- rhombohedral Ti3MnS6 (titanium manganese sulfide) (space group R-3, No. 148): mBEEF (remark: doubtful: it includes the strain energy of another functional's geometry) ΔEf -1.3 eV per atom
- monoclinic GdTaS4 (gadolinium tantalum sulfide) (space group C2/c, No. 15): SevenNet-0 (machine-learned potential) ΔEf -1.4 eV per atom
- hexagonal Nb4Li3 intermetallic (space group P6/mmm, No. 191): SOGGA ΔEf 0.5 eV per atom
- monoclinic YAlPAs (space group Cm, No. 8): r2SCAN ΔEf -1.0 eV per atom
- tetragonal Cs2InCl5 (cesium indium chloride) (space group P4/mmm, No. 123): r2SCAN ΔEf -1.9 eV per atom
- Sc3FeSn (space group Pm-3m): PBEsol ΔEf -0.2 eV per atom
- cubic CaGeSe2 (space group Fd-3m, No. 227): PBEsol ΔEf -1.1 eV per atom
- chalcopyrite CuBSe2: r2SCAN+D3(BJ)-ATM+SOC ΔEf -0.2 eV per atom
- monoclinic La4Al3Ga intermetallic (space group C2/m, No. 12): rVV10 (remark: doubtful: it includes the strain energy of another functional's geometry) ΔEf -0.4 eV per atom
- tetragonal SrLi2O2 (strontium lithium oxide) (space group I41/amd, No. 141): PBEsol ΔEf -2.1 eV per atom
- monoclinic TiCo2PdSi4 (titanium cobalt palladium silicide) (space group Pm, No. 6): WC (remark: doubtful: it includes the strain energy of another functional's geometry) ΔEf -0.5 eV per atom
- rhombohedral CuMg3O4 (copper magnesium oxide) (space group R-3m, No. 166): vdW-DF-C09 (remark: doubtful: it includes the strain energy of another functional's geometry) ΔEf -2.4 eV per atom